Computed values

| compound | symmetry | theory | result |
|---|---|---|---|
| Rb₂CaNiBr₆ | Fm-3m | HSE06 | calculated E_g (direct) 3.49 eV |
| Sc₅Al₂Sb | I4/mcm | r²SCAN | ⟨q_Bader⟩(Sc) 1.21 e; ⟨q_Bader⟩(Al) -1.99 e; ⟨q_Bader⟩(Sb) -2.10 e |
| K₂Au₂USe₄ | C2/m | r2SCAN+rVV10 | electron effective mass for density of states calculations 1.7 m_e; N_C (300 K) 5.4e+19 cm^-3; separation between the lowest conduction band and the next one of the same spin 0.29 eV; energy offset to the CBM of the other spin channel 0.12 eV; effective mass of holes 0.93 m_e; density of states effective mass of holes 1.5 m_e |
| Na₂LiHgF₆ | P1 | r²SCAN | formation enthalpy -2.3 eV per atom |
| SnGeOF₂ | C2/m | r²SCAN | r²SCAN bandgap excluding SOC 3.17 eV |
| La₃Te₄ | I-43d | r2SCAN+rVV10 | Drude plasma energy ħΩ_p 2.06 eV; Fermi-surface rms average of v_F 2.37 ×10⁵ m/s; interconnect figure of merit ρλ 29.1 ×10⁻¹⁶ Ω m² |
| C₁₂H₁₀CuN₆O₃ | P-1 | r2SCAN+rVV10 | Cu 3d PDOS per atom integrated over occupied states 9.3; Cu 3d-band center vs. VBM (occupied states) -2.37 eV; C 2p PDOS per atom integrated over occupied states 2.5; C 2p-band center vs. VBM (occupied states) -5.76 eV; O 2p PDOS per atom integrated over occupied states 4.8; O 2p-band center vs. VBM (occupied states) -4.28 eV |
| C₁₆H₁₅ClN₂OS | P-1 | r2SCAN+rVV10 | nearest-neighbour H–N distance 1.02 Å; nearest-neighbour C–H distance 1.08 Å; nearest-neighbour C–O distance 1.23 Å; nearest-neighbour C–N distance 1.33 Å; first-neighbor distance r(C–C) 1.38 Å; nearest-neighbour C–S distance 1.68 Å |